When gaseous Ta(NtBu)Cl (name: (tert-butylimido)chlorotantalum) is calculated with PBE0-D3(BJ)//ωB97X-D3(BJ), the electronic energy of the triplet state with respect to the singlet state is 0.05 eV. When gaseous Ni(PMe3)2 is calculated with PBE0-D3(BJ), the total dipole moment is 0.00 D, the energy of the highest-lying occupied molecular orbital is -4.08 eV, the calculated HOMO-LUMO energy gap is 3.82 eV, the E_ZPVE is 599.0 kJ mol⁻¹, the standard molar entropy S°_m(298 K) is 518 J/(mol K) and the wavenumber of the strongest IR-active mode in the harmonic approximation is 948 cm-1. When the gas-phase reaction SnCl2(NH3) → SnCl2 + NH3 is calculated with PBE0-D3(BJ) (remark: not checked against measurements), the enthalpy of bond dissociation at 298 K is 90.7 kJ mol⁻¹ and the reaction entropy at a temperature of 298 K and a pressure of 1 bar is 131 J/(mol K). We ran rev-vdW-DF2//r2SCAN+rVV10 on the reaction BH3(g) → BH2* + H* (dissociative adsorption) at two neighbouring atoms of a step's edge (bare C and bare C) on otherwise H-covered 4H-SiC(0001) with bilayer steps (2.62 nm² cell) (remark: not checked against measurements) and found that its precursor-state adsorption energy before reaction (negative = bound) is -0.84 eV and its reaction energy ΔE, separated reactants → product is -4.45 eV. When the magnesium–strontium neutral-atom pair in isolation (lowest electronic state found, relative to the separate atoms) is calculated with scalar-relativistic MP2 (remark: not checked against measurements), the two-body interaction energy at 3.5 Å separation is 0.083 eV and the two-body interaction energy at 3.75 Å separation is -0.010 eV. When V_O defect in the interface region of HfO2 on Si(001) (2.7 Å into the amorphous HfO2 from interface 1, the upper (001) face of Si against HfO2, at a site bonded to 3 Hf) is calculated with DFT-HSE06 (remark: one site in one model; a nearby site is lower; a lower state of another sort isn't counted; not converged with the cell's size; a lower structure may be missing; this method missed its lab check), the spacing of the (q/q−1) and (q+1/q) charge transition levels, U_eff = ε(q/q−1) − ε(q+1/q), at q = +1 is -0.34 eV. When clean amorphous Al2O3 is calculated with r2SCAN ΔSCF on r2SCAN+rVV10 geometries (remark: one small patch, and a learned potential made the glass), the oxygen 1s ionisation energy (interior line, approx. 4 Å below the surface, relative to vacuum, calibrated against a single measured line) is 536.87 eV. We ran LAK on r2SCAN geometries on an O vacancy (charge +1; the missing O was bonded to 3 Ga; nearest metals Ga at 1.9 Å, Ga at 2.1 Å, Ga at 2.2 Å, Zn at 2.9 Å and Ga at 3.0 Å) in amorphous Ga-Zn oxide (Ga:Zn = 5:1) (remark: not checked against measurements; a learned potential made the glass; it may ionize in a larger cell; this form is never the stable one in HSE06) and found that its root-mean-square width of the entire electron spin resonance spectrum arising from indium, gallium and hydrogen hyperfine interactions is 76.7 mT, its rms EPR linewidth ΔB_rms (whole pattern, In, Ga and H hyperfine structure, top-contributing nucleus left out) is 13.6 mT and its participation ratio (PR) of the spin density as a fraction of a roughly 170-atom cell is 0.058. We ran PBEsol on r2SCAN geometries on Ga substituting for In at the (111) coherent twin boundary in cubic AsIn [F-43m, cubic] (a rotation twin, charge 0) (remark: not checked against measurements) and found that its ΔE_seg (site adjacent to the fault plane, nearest position, negative = segregation favored) is 0.015 eV and its minimum segregation energy among sites near the fault, negative if attractive is 0.001 eV. When the first intermediate in the aqueous cleavage of the Sn-O bond of Sn(OH)3-OGa(OH)2(H2O) (a cluster model of an oxide of In, Ga, Zn or Sn, such as IGZO or ITO) by HF with H3O⁺ (3 further explicit waters, etchant at 1 mol/L, its parts already together, a path on which the metal first binds the new group; at this point: with the bond whole and a new group other than water on the metal) is calculated with B3LYP-D4/C-PCM, the internuclear distance of the scissile Sn–O bond to the leaving group is 2.111 Å, the Sn–F distance to the incoming group is 2.000 Å and the entering group–reaction centre–leaving group bond angle is 177 °. When the reaction [C6H6N]* + MoCl5 → Cl* + [C6H6N]MoCl4 at a full inhibitor layer of aniline (bound by aniline → C6H6N* + ½ H2; 4.5 per nm²) on clean TiN(100) (1.78 nm² cell) is calculated with optB88-vdW//r2SCAN+rVV10 (remark: not checked against measurements; in the adsorbed product the ligand only bridges to the surface; other bonds change too), the reaction energy with the products still adsorbed, referenced to the separated reactants is -1.04 eV. We ran PBE0-D3(BJ)//ωB97X-D3(BJ) on the gas-phase dissociative ionization e⁻ + SiMe2(OSiMe3)2 → SiMe2(OSiMe3)⁺ + OSiMe3 + 2 e⁻ (parent molecule: octamethyltrisiloxane) (remark: not checked against measurements) and found that its thermodynamic energy threshold E_thr at 0 K is 11.59 eV. We ran r2SCAN on r2SCAN+rVV10 geometries on a surface W atom (bonded to 6 C; 2.8 Å below the surface's top heavy atom; one of 12 alike) of bare WC(0001), ending in W and found that its ground-state partial charge on W from Bader analysis is 1.42 e and its net Bader charge of the core-ionized tungsten atom, core-hole charge included is 0.90 e. We ran PBE0-D3(BJ) on the gas-phase reaction AlBrCl2 → AlCl2 + Br (remark: not checked against measurements) and found that its enthalpy change for the reaction at 298 K is 401.5 kJ mol⁻¹ and its entropy change on reaction at a temperature of 298 K and a pressure of 1 bar is 131 J/(mol K). When the gas-phase reaction TiCl3(SMe) → TiCl3 + SMe is calculated with a collision-limit estimate on ωB97M(2)//PBE0-D3(BJ) (remark: not checked against measurements), the upper bound on log10(k∞/s⁻¹) at 200 °C is -12.2, the upper bound on log10(k∞/s⁻¹) at 300 °C is -7.0 and the upper bound on log10(k∞/s⁻¹) at 400 °C is -3.4. When the cell's unreacted Si-H bonds (5, held in place) around the step Si-H* + Si(nPr)Cl3 → Si-Si(nPr)Cl2* + HCl on H/Si(100)-(2×1) at 1 ML coverage (one H on each dimerized Si) (1.2 nm² cell) is calculated with PBEsol Born charges (remark: not checked against measurements; rough, from few k-points), the combined infrared band strength of their stretches prior to the step, for polarisation normal to the surface is 68 km/mol. We ran r2SCAN+rVV10 on H-covered diamond(100) at 15.8 H atoms/nm², starting from the clean (2×1) symmetric-dimer surface (1.01 nm² cell) (remark: r2SCAN+rVV10's magnetism here may be an artefact) and found that its number of broken back bonds per cell is 0.0. When interstitial helium at a coherent (112) twin boundary in cubic Nb [Im-3m, cubic] (after sliding sideways from the ideal structure) is calculated with DFT-r2SCAN (remark: not checked against measurements; may not be converged with the cell's size), the segregation energy for the most stable site in the planar fault, with negative values meaning binding is 0.092 eV and the minimum segregation energy among sites near the fault, negative if attractive is 0.067 eV. When V_O near the a-SiO2/a-InGaZnO4 interface (2.2 Å into the amorphous InGaZnO4 from interface 1, total charge 0, reaction: the O vacancy + H2 → 2 H on its cations) is calculated with r2SCAN+rVV10 (remark: one path at one site in one model; may include a change elsewhere in the stack; not checked against measurements), the ΔEIS vs. neutral site + H2(g) is 0.26 eV, the saddle-point energy relative to the neutral site and H2 at infinite separation is 0.94 eV and the energy of the final state with respect to the neutral site plus free H2 is 0.22 eV. When an O atom (bonded to C and Si; O-C 1.42 Å, O-Si 1.64 Å) of intact adsorbed Si(OEt)4 on amorphous HfO2 with 6.7 OH per nm² (coverage 0.84 per nm²) is calculated with HSE06 ΔSCF on r2SCAN+rVV10 geometries (remark: not checked against measurements; one small patch, and a learned potential made the glass; a bond of the surface opens), the O 1s core-level shift (CLS) referenced to O bonded to C and Si in gas-phase tetraethoxysilane is -0.73 eV. When NO adsorbed on Cu(111) is calculated with optB88-vdW//rev-vdW-DF2 (remark: the same calculation in rev-vdW-DF2 missed its lab check on binding energies), the adsorption free energy in the harmonic approximation at 200 °C and 10 Pa is -0.02 eV, the adsorption free energy in the harmonic approximation at 300 °C and 10 Pa is 0.22 eV and the adsorption free energy in the harmonic approximation at 400 °C and 10 Pa is 0.46 eV. When the reaction Mo((CH3)3CN)(N(CH3)2)* → Mo(N(CH3)2)* + (CH3)3CN* on Si-terminated Mo5Si3(110) is calculated with r2SCAN+rVV10//rev-vdW-DF2 (remark: this method puts whole depositions too far uphill; a ligand is bound by another atom than usual), the ΔE_rxn (species adsorbed separately) is -0.02 eV. We ran DFT-PBEsol on La-for-Al substitution in the TiN(001)/a-Al2O3/TiN(001) stack (3.0 Å from the electrode's outer plane at interface 1, at a site bonded to 4 O, 8.6×10¹³ per cm²) (remark: one site in one model) and found that its Bader charge transfer from defect to electrode, in electrons gained by the electrode is -0.01 and its QTAIM atomic charge of La is 2.03 e. We ran LAK on r2SCAN geometries on Ge (Fd-3m) with Al on 1.85% of the Ge sites (8.1×10²⁰ cm⁻³) (periodic array of neutral dopants, at the undoped r2SCAN lattice, no spin-orbit coupling, conduction band edge taken at L) (remark: not checked against measurements) and found that its conduction band energy at the Γ point with respect to the CBM in the pristine host is 0.032 eV, its change with doping in the energy of the zone-centre valley relative to the conduction band edge is 0.014 eV, its energy of the Δ valley (0.81 of the way from Γ to X) above the conduction band minimum in the undoped host is 0.300 eV and its energy shift upon doping of the conduction valley at 0.81 of the Γ–X distance, measured from the band edge is -0.017 eV. When the initial uptake of dicarbonyl(methylcyclopentadienyl)(nitrosyl)molybdenum after the inhibitor aniline (100 Pa; a layer with a one-molecule gap in each cell wherever it stays) on bare W(110) versus amorphous Si3N4 with 4.3 NH2 and 4.3 NH per nm² (precursor at 10 Pa) is calculated with transition-state theory on optB88-vdW//r2SCAN+rVV10 (no better than guessing on published processes) (remark: r2SCAN+rVV10 missed its lab check on sticking probabilities; first steps on ideal surfaces, not a film's selectivity; one patch of a glass that a learned potential made; the slab has a lower form; this approach missed its lab check on selectivity; uptake on W(110) may be too high), the log10[uptake rate on W(110) / uptake rate on Si3N4] at 150 °C is 9.8, the log10[uptake rate on W(110) / uptake rate on Si3N4] at 250 °C is 9.0 and the log10[uptake rate on W(110) / uptake rate on Si3N4] at 350 °C is 8.4. We ran harmonic transition-state theory on r2SCAN+rVV10//rev-vdW-DF2 on the reaction CpH* → (Cp)* + H* on Si-terminated TiSi(210) (axes b < c < a) (remark: the same calculation in rev-vdW-DF2 missed its lab check on barriers; the saddle is mainly another motion than the bond's breaking) and found that its log10 of the forward rate coefficient in s⁻¹ at 200 °C is 9.3, its log10 of the forward rate coefficient in s⁻¹ at 300 °C is 10.0, its log10 of the forward rate coefficient in s⁻¹ at 400 °C is 10.5, its log10 of the reverse rate constant in s⁻¹ at 300 °C, per site at unit coverages is 3.3 and its log₁₀ of the surface reaction probability per collision from the gas phase at 300 °C is -0.1. When the band of the Hf-O stretch of OH bonded to Hf (one mode per cell) at the reacting site after the step Hf-O-H* + SiH3(NiPr2) → Hf-O-SiH3* + HNiPr2 (earlier: HfCl4 binds at O-H and loses Cl as HCl, then H2O replaces the grafted group's Cl with OH, releasing HCl (three times)) on (101)-oriented alpha-cristobalite SiO2 with 4.9 Q3 Si-OH surface sites per nm² (1.6 nm² cell) is calculated with rev-vdW-DF2 (remark: such values missed their lab check in r2SCAN+rVV10; the product may have lower forms; less sure, as it couples to atoms that were held), the harmonic vibrational wavenumber ν̃ is 534 cm-1. We ran HSE06 on r2SCAN geometries on an O atom (bonded to 2 In, 1 Ga and 1 Zn; 3.47 Å from the defect) at an O vacancy (charge 0; the missing O was bonded to 2 In and 1 Zn; nearest metals Zn at 1.7 Å, In at 1.8 Å, In at 2.2 Å, Zn at 2.7 Å and Zn at 3.1 Å) in InGaZnO4 (amorphous) (remark: such values missed their lab check; a learned potential made the glass) and found that its ¹⁷O QCC (C_Q) is -3.10 MHz. When aqueous [Ti(C6H11NO4)(OH)2] (distorted octahedral, singlet, ligand bound by 1 alcohol O, 1 alcohol OH, 1 amine N and 1 carboxyl O, protonated at coordinated alcohol O; ligand, in any protonation state: bicinate) is calculated with B3LYP-D4/C-PCM with no outer waters, the max. harmonic vib. freq. is 3799 cm-1. We ran r2SCAN ΔSCF on HSE06 geometries on an Al atom (bonded to 4 O at 1.69 to 1.81 Å; 1.0 Å into the amorphous SiO2 from the SiO2/Al2O3 interface nearest the channel's lower face) in a stack of Al2O3/SiO2 on Si(001) (remark: atoms' shifts narrowly missed their lab check; one small model of the interface; the frozen core made Al's shifts 12% off in test molecules; includes this model's interface dipole) and found that its Al 2p binding energy shift relative to the average inside the amorphous Al2O3 is -0.80 eV. We ran r2SCAN+rVV10 on the reaction Ti(NMe2)3* → Ti(NMe2)2* + NMe2* (further dissociation; following Ti(NMe2)4 → Ti(NMe2)3* + NMe2*; the grafted Ti is bonded to three Ir of the surface) on bare Ir(111) (1.02 nm² cell) (remark: not checked against measurements) and found that its energy of reaction is 0.84 eV. We ran optB88-vdW//rev-vdW-DF2 on Mo(CH3C(CH2)(CH3)N)((CH3)3CN)(N(CH3)2)2 adsorbed on Mo(110) (remark: the same calculation in rev-vdW-DF2 missed its lab check; some starts fell apart, so it may be short-lived) and found that its reaction energy to form it from solid molybdenum and gaseous CH4, NH3 and H2 is 5.87 eV.